r²SCAN+rVV10 on rev-vdW-DF2 geometries predicts that an ordered monolayer of the amine C18H39N (R-NH2 → RNH2*, R = octadecyl) on pristine Cu(110) (remark: not checked against measurements; a thicker slab binds a little more weakly; a small difference, which magnifies errors) has a ΔE per added molecule (3.72 → 4.46 molecules/nm², ΔE < 0 favorable) of -2.5 eV and a ΔE per added molecule (4.46 → 5.58 molecules/nm², ΔE < 0 favorable) of -1.7 eV.
HSE06 ΔSCF on r²SCAN geometries gives a complex of Al substituting for La and a La vacancy defect in A-type lanthanum oxide (charge -3, atom: O with 1 Al at 1.78 Å and 3 La at 2.45 to 3.06 Å, 1.8 Å from the defect) (remark: such values missed their lab check) an O 1s BE shift referenced to the same crystallographic site in the pristine host of -0.16 eV and an O 1s binding energy minus its site-averaged value in the defect-free lattice of -0.03 eV.
r²SCAN predicts that Bi substituting for Ge in rutile germanium dioxide has a nearest-neighbour distance d_NN of Bi (neighbour: O), charge 0 of 2.10 Å, an off-centre displacement of the Bi atom at charge 0 of 0.00 Å, a nearest-neighbour distance d_NN of Bi (neighbour: O), charge -1 of 2.15 Å and an off-centre displacement of the Bi atom at charge -1 of 0.19 Å.
r²SCAN predicts that an H atom (neighbours In at 1.90 Å (which has 5 O), In at 1.97 Å (3 O); nearest O at 2.65 and 2.88 Å) at an O vacancy holding one H (charge 0; as H on metal; the missing O was bonded to 2 In and 1 Zn; nearest metals In at 1.6 Å, Zn at 2.4 Å, In at 2.4 Å, Ga at 3.0 Å and In at 3.7 Å) in low-density a-InGaZnO₄ (ρ = 4.75 g/cm³) (remark: not checked against measurements; a learned potential made the glass; it may ionize in a larger cell; this form is never the stable one in HSE06) has an isotropic hyperfine constant A_iso of ¹H of 189 MHz, an A_min(¹H) (hyperfine principal value of smallest magnitude) of 184 MHz, a principal value of A(¹H) with the second-largest magnitude of 185 MHz and a largest-magnitude eigenvalue of the ¹H hyperfine matrix of 200 MHz.
ωB97M-V/SMD//B3LYP-D4 with 12 explicit outer waters gives the aqueous half-reaction [NiCl4(H2O)2]⁻ + e⁻ ⇌ [NiCl4(H2O)2]²⁻ (remark: the method's mean absolute error on like measurements is 0.19 V; a species may have a lower form) an E⁰ vs. standard hydrogen electrode of 2.40 V.
r²SCAN+rVV10 gives Au_5 on bare CoSi₂(111) terminated by a Si-Co-Si trilayer (unreacted with the surface) (remark: this method missed its lab check; a larger cell may hold a lower, longer shape) an E(heaped or upright) − E(flat-lying) of 0.47 eV.
HSE06 gives Os substituting for Hf in m-hafnium oxide (charge -3, spin 1/2, about C1 symmetry, nucleus: Os with 4 O at 1.97 to 2.09 Å and 1 Hf at 2.62 Å, part of the defect and with the most spin) (remark: transition-metal guests' couplings missed their lab check; this charge is never the stable one; the orbital term is left out, and may be large; the isotropic part lacks core polarization; in a test radical the isotropic part was over 25% off the all-electron value) a ¹⁸⁹Os anisotropic hyperfine parameter b (A_∥ = a + 2b) of -74.6 MHz.
r²SCAN on HSE06 geometries gives B on C's site next to Ge on C's site in C [Fd-3m] (charge 0, spin 1/2, about C3v symmetry, nucleus: C with 4 C at 1.53 to 1.54 Å, 3.69 Å from the atom with the most spin, mean of 3 alike) an atomic spin population (Voronoi partitioning) of 0.013 electrons.